DFT results

## calcium bromide iodide (CaIBr) in P21/c
r²SCAN+rVV10 results
volumetric mass density: 4.23 g/cm^3
energy relative to competing phases: 32 meV per atom
crystal binding energy relative to isolated atoms: 3.76 eV/atom

## lithium scandium oxide (LiScO2) in I41/amd
r²SCAN results
volumetric mass density: 3.44 g/cm^3
energy relative to competing phases: -67 meV per atom
crystal binding energy relative to isolated atoms: 6.07 eV/atom

## Nb5B8F2 in R-3m
r²SCAN results
volumetric mass density: 6.05 g/cm^3
energy relative to competing phases: 168 meV per atom
crystal binding energy relative to isolated atoms: 6.60 eV/atom
total DOS at the Fermi energy: 0.33 per eV per atom

## K2Pd3O4 in R-3m
GGA-PBEsol results
volumetric mass density: 4.83 g/cm^3

## InGa3 in R-3m
r²SCAN results
volumetric mass density: 6.51 g/cm^3
energy relative to competing phases: 91 meV per atom
crystal binding energy relative to isolated atoms: 2.64 eV/atom
total DOS at the Fermi energy: 0.34 per eV per atom

## Ho3Mg2Sb4 in R-3m
r²SCAN results
volumetric mass density: 6.84 g/cm^3
energy relative to competing phases: 27 meV per atom
total DOS at the Fermi energy: 0.19 per eV per atom

## YBr3(ClO2)2 in C2/m
r²SCAN+rVV10 results
volumetric mass density: 3.23 g/cm^3
energy relative to competing phases: 291 meV per atom
crystal binding energy relative to isolated atoms: 3.09 eV/atom

## Pd2Te in Fm-3m
r²SCAN results
volumetric mass density: 9.36 g/cm^3
energy relative to competing phases: 112 meV per atom
crystal binding energy relative to isolated atoms: 3.72 eV/atom
total DOS at the Fermi energy: 0.60 per eV per atom

## Nb2Mo2O11 in C2/m
r²SCAN+D4 results
volumetric mass density: 4.66 g/cm^3
energy relative to competing phases: 29 meV per atom

## Sr2Zn2SbP3 in Imm2
r²SCAN results
volumetric mass density: 4.79 g/cm^3
energy relative to competing phases: 67 meV per atom
crystal binding energy relative to isolated atoms: 3.19 eV/atom
total DOS at the Fermi energy: 0.02 per eV per atom

## In2S3 in P-3m1
optB86b-vdW results
volumetric mass density: 4.43 g/cm^3
energy relative to competing phases: 28 meV per atom
measured: In2S3 (β, I41/amd): density = 4.63 g/cm³ (300 K)

## Sr2PbSe3 in P-3m1
r²SCAN+rVV10 results
volumetric mass density: 5.71 g/cm^3
energy relative to competing phases: 16 meV per atom
crystal binding energy relative to isolated atoms: 4.32 eV/atom